DFT results

compound & space group & method & modulus of rigidity [GPa] & E [GPa] & transverse contraction ratio & density ρ [g cm⁻³] & hydrostatic bulk modulus [GPa] & universal elastic anisotropy (A$_U$) \\
\hline
V$_6$Cu$_2$O$_{15}$ & P$\bar{1}$ & r2SCAN+U & 43.5 & 113 & 0.30 & 4.19 & 74.4 & 1.8 \\
Ba$_2$P$_3$ & P2$_1$/c & r2SCAN+rVV10 & 21.5 & 54.6 & 0.27 & 4.34 & 38.7 & 0.26 \\
SrSnAs$_2$O$_8$ & P$\bar{3}$ & DFT (r2SCAN) & 29.8 & 74.5 & 0.25 & 4.85 & 50.0 & 0.23 \\
Sn$_2$Mg$_5$La & Immm & DFT (r2SCAN) & 22.8 & 59.0 & 0.29 & 4.01 & 47.0 & 3.5 \\
Zn$_2$ZrSc & P4/mmm & DFT (r2SCAN) & 48.9 & 125 & 0.28 & 6.03 & 96.0 & 1.8 \\
HoAu & Cmcm & DFT (r2SCAN) & 17.4 & 49.1 & 0.41 & 13 & 93.1 & 19 \\
Cr$_4$MgCu$_2$S$_8$ & R$\bar{3}$m & DFT (r2SCAN) & 54.7 & 138 & 0.26 & 4.06 & 96.5 & 0.13 \\
Pd$_2$IrMgB & P4/mmm & DFT (r2SCAN) & 69.2 & 184 & 0.33 & 10.4 & 178 & 2.9 \\
AgNbWO6 & P-31c & DFT (r2SCAN) & 26.9 & 72.8 & 0.35 & 6.74 & 60.6 & 3.0 \\
AlBiBa$_2$Te$_5$ & Cmc2$_1$ & r2SCAN+rVV10 & 15.4 & 39.9 & 0.30 & 5.89 & 32.3 & 1.6 \\
CeTlP$_2$S$_6$ & P2$_1$/c & DFT (r2SCAN) & 11.7 & 30.6 & 0.31 & 4.04 & 25.5 & 1.4 \\
YAu2O4 & C2/c & DFT (r2SCAN) & 54.0 & 146 & 0.35 & 10.1 & 158 & 0.56 \\
Ga$_8$ZnSc$_2$ & P4/mmm & DFT (r2SCAN) & 22.1 & 60.6 & 0.37 & 6.21 & 77.4 & 3.9 \\
Ca$_3$Cu$_3$As$_4$O$_{16}$ & P2$_1$/c & DFT (r2SCAN) & 37.2 & 93.4 & 0.26 & 4.19 & 61.5 & 0.41 \\
CsCl-type CdLa & - & DFT (r2SCAN) & 18.4 & 48.7 & 0.33 & 6.88 & 46.8 & 2.0 \\
NbCs$_2$SCl$_5$ & I4mm & r2SCAN+rVV10 & 8.1 & 20.8 & 0.28 & 3.53 & 16.0 & 0.50 \\
In$_2$AuBa$_8$ & C2/m & DFT (r2SCAN) & 8.8 & 22.2 & 0.26 & 5.12 & 15.1 & 0.80 \\
InTa$_2$Ti$_2$ & I4/mmm & DFT (r2SCAN) & 68.8 & 177 & 0.28 & 10.4 & 137 & 0.51 \\
BiLa$_3$O$_6$ & R$\bar{3}$ & DFT (r2SCAN) & 40.7 & 110 & 0.35 & 6.61 & 120 & 0.30 \\
PtPdGe & P6$_3$mc & DFT (r2SCAN) & 52.8 & 143 & 0.36 & 13 & 158 & 0.62 \\
Sr$_2$VO$_9$P$_2$ & Cc & r2SCAN+U & 56.6 & 144 & 0.27 & 4.25 & 104 & 0.64 \\
potassium orthosilicate (K$_4$SiO$_4$) & P2$_1$/c & DFT (r2SCAN) & 12.8 & 34.5 & 0.35 & 2.62 & 38.5 & 2.2 \\
Pd$_2$RhY$_3$ & P4/mmm & DFT (r2SCAN) & 31.2 & 85.0 & 0.36 & 7.71 & 102 & 0.18 \\
Al$_3$CuZr$_3$Ge$_2$ & P$\bar{6}$2m & DFT (r2SCAN) & 74.0 & 186 & 0.26 & 6.10 & 129 & 0.34 \\